{"formula": "reaction MoCp2Cl2(g) + 2 Al(CH3)3(g) → Mo(s) + 2 Al(CH3)2Cl(g) + 2 CpH(g) + 1/2 CH3CCH(g) + 1/2 CH4(g)", "xc": "optB88-vdW//rev-vdW-DF2", "remark": "this method missed its lab check, putting depositions too far uphill", "electronic reaction energy [eV]": -0.07, "reaction free energy with each gas at 1 bar (200 °C) [eV]": -1.69, "reaction free energy with each gas at 1 bar (300 °C) [eV]": -2.01, "reaction free energy with each gas at 1 bar (400 °C) [eV]": -2.31}
{"formula": "ordered Hf0.5Zr0.5O2", "sg": "Pc, monoclinic", "case": "W_Hf-Ga_Hf, polar orthorhombic phase, Hf and Zr in alternate (001) planes, charge -2, spin 3/2, about C1 symmetry, nucleus: Zr with 7 O at 2.04 to 2.25 Å, 3.43 Å from the atom with the most spin", "xc": "r²SCAN on HSE06 geometries", "remark": "not checked against measurements; the sign means little, as η is near 1", "quadrupole coupling eQVzz/h of ⁹¹Zr [MHz]": -14.6}
{"formula": "exchange reaction NiHCl(g) + SiH4(g) → NiH2(g) + SiH3Cl(g)", "xc": "transition-state theory with Eckart tunneling on ωB97M-V//ωB97X-D3(BJ)", "remark": "not checked against measurements", "log10 of the reaction probability per collision (100 °C, high-pressure limit)": -10.7, "log10 of the reaction probability per collision (200 °C, high-pressure limit)": -9.1, "log10 of the reaction probability per collision (300 °C, high-pressure limit)": -8.1, "log10 of the reaction probability per collision (400 °C, high-pressure limit)": -7.3}
{"formula": "unmodified (-111) face of monoclinic-phase HfO2", "case": "etch step *OH + *OH → *O + H2O(g) (H2O forming from OH and a neighbouring OH; once the site has reacted with 2 HF), A = 1.31 nm² per surface cell", "xc": "rev-vdW-DF2//r²SCAN+rVV10", "remark": "not checked against measurements; a higher saddle may lie on the way; the initial surface may have a lower form; the reference surface relaxed to a lower form; the saddle covers only a later part of the step; the saddle covers only part of the step", "reverse barrier (from the adsorbed products) [eV]": 0.52}
{"formula": "monoclinic zirconia", "case": "V_O-Ge_Zr, charge -1, spin 1/2, on the O site with 3 Zr at a mean 2.09 Å, about C1 symmetry, nucleus: O with 3 Zr at 2.07 to 2.13 Å, 2.69 Å from the atom with the most spin", "xc": "HSE06", "principal ¹⁷O hyperfine value (smallest in size) [MHz]": -23.2, "principal ¹⁷O hyperfine value (middle in size) [MHz]": -23.3, "principal ¹⁷O hyperfine value (largest in size) [MHz]": -33.5, "core-polarization part of the isotropic ¹⁷O hyperfine coupling [MHz]": 2.28}
{"formula": "NH2/NH-terminated β-Si3N4(0001) (6.0 NH2 nm⁻², 6.0 NH nm⁻²)", "case": "band of the symmetric N-H stretch of NH2 bonded to Si (one mode per cell) at the reacting site after the step N-HfCl(NH2)2* + NH3 → N-Hf(NH2)3* + HCl (earlier: HfCl4 binds at N-H and loses Cl as HCl, then NH3 replaces the grafted group's Cl with NH2, releasing HCl (twice)), A_cell = 1.5 nm²", "xc": "rev-vdW-DF2", "remark": "not checked against measurements; the product may have lower forms", "infrared intensity (per cell, field normal to the surface) [km/mol]": 4.5}
{"formula": "gallium-doped ZrO2, monoclinic P21/c polymorph, 6.25% cation-site substitution, 1.56% of O sites vacant as compensation", "case": "+1% biaxial strain relative to the polar phase's (001) plane, lowest-energy orientation for this phase, one Zr30Ga2O63 SQS cell", "xc": "PBEsol", "remark": "not checked against measurements", "energy relative to the polar Pca21 film [meV per formula unit]": -44.6}
{"formula": "tetragonal P42/nmc ZrO2 with La substituting 6.25% of the cation sites and charge-compensating vacancies on 1.56% of the O sites", "case": "+3% biaxial strain relative to the polar phase's (111) plane, lowest-energy orientation for this phase, one Zr30La2O63 SQS cell", "xc": "PBEsol", "remark": "the same calculation in r2SCAN+rVV10 missed its lab check; the tetragonal cell is distorted, and is tetragonal only on average", "energy relative to the monoclinic film [meV per formula unit]": 17.5}